Simulation summary

Crystal & Space group & System & Method & Remark & Result \\
\hline
LaYO2Se & I4mm & - & HSE06 & - & theoretical band gap 3.3 eV \\
trigonal CaAg2Se2 & P-3m1 & - & r²SCAN & - & density 5.925 g/cm³; mean distance to the nearest neighbour 2.794 Å; lattice constant a 4.337 Å; lattice constant c 7.121 Å; mean distance from the Se site to its 7 nearest neighbours 2.850 Å \\
Ni2AuGa & P4/mmm & +2.4% biaxial strain in the (001) plane & r²SCAN & without LO-TO splitting & top optical phonon 233 cm⁻¹ \\
tetragonal ordered Ba0.25Ca0.75Se & P4/mmm & P = 8 GPa & AM05 & - & volume 25 Å³ per atom \\
NbTaRuC & P-6m2 & - & LDA & - & volume 13 Å³ per atom \\
trigonal Hf2SnS2Se4 & P3m1 & +2% strain along the [11-20] axis, no transverse cell relaxation & rVV10 & - & theoretical smallest direct gap 1.130 eV \\
CoPdNi4 & P2/m & - & r²SCAN & - & volume 11 Å³ per atom \\
tetragonal BeCd3Te4 & I-42m & - & PET-OMat-S (machine-learned potential) & - & volume 32 Å³ per atom \\